{"formula": "cubic NbMnIrAl", "sg": "F4̄3m, No. 216", "xc": "HSE", "remark": "without LO-TO splitting", "highest-frequency Γ mode without LO–TO splitting [cm^-1]": 322}
{"formula": "orthorhombic PtBiSe", "sg": "Pmn2₁, No. 31", "xc": "PET-MAD-S 1.6 (machine-learned potential)", "remark": "without LO-TO splitting", "highest-frequency Γ mode without LO–TO splitting [cm^-1]": 180}
{"formula": "V5WFe4", "sg": "P4/mmm", "xc": "GGA-PBEsol", "remark": "without LO-TO splitting", "highest-frequency Γ mode without LO–TO splitting [cm^-1]": 329}
{"formula": "RbGaBiH", "sg": "P3m1", "xc": "MACE-MPA-0 (machine-learned potential)", "remark": "without LO-TO splitting", "highest-frequency Γ mode without LO–TO splitting [cm^-1]": 1458}
{"formula": "orthorhombic Hf₃NbCN₃", "sg": "Amm2, No. 38", "xc": "HSE", "remark": "without LO-TO splitting", "highest-frequency Γ mode without LO–TO splitting [cm^-1]": 671}
{"formula": "rhombohedral ZnAlAsSe", "sg": "R3m, No. 160", "xc": "r²SCAN", "remark": "without LO-TO splitting", "highest-frequency Γ mode without LO–TO splitting [cm^-1]": 366}
{"formula": "cubic Rh₇Cd", "sg": "Fm3̄m, No. 225", "xc": "WC", "remark": "without LO-TO splitting", "highest-frequency Γ mode without LO–TO splitting [cm^-1]": 266}
{"formula": "tetragonal MgCdZn₂S₄", "sg": "I4̄2m, No. 121", "xc": "GGA-PBEsol", "remark": "without LO-TO splitting", "highest-frequency Γ mode without LO–TO splitting [cm^-1]": 371}
{"formula": "cubic MgLi₃", "sg": "Pm3̄m, No. 221", "case": "in the MgGa₃ lattice", "xc": "DFT-LDA", "remark": "without LO-TO splitting", "highest-frequency Γ mode without LO–TO splitting [cm^-1]": 418}
{"formula": "orthorhombic Ti₂Mo₅Co", "sg": "Pmmm, No. 47", "xc": "GGA-PBEsol", "remark": "without LO-TO splitting", "highest-frequency Γ mode without LO–TO splitting [cm^-1]": 308}
{"formula": "C48H20Cl4", "sg": "P-1", "case": "at 4 GPa", "xc": "rVV10", "remark": "doubtful: the cell isn't fully relaxed; without LO-TO splitting", "highest-frequency Γ mode without LO–TO splitting [cm^-1]": 3248}
{"formula": "trigonal Ti₂SiCrC₄", "sg": "P3m1, No. 156", "xc": "MACE-MPA-0 (machine-learned potential)", "remark": "without LO-TO splitting", "highest-frequency Γ mode without LO–TO splitting [cm^-1]": 615}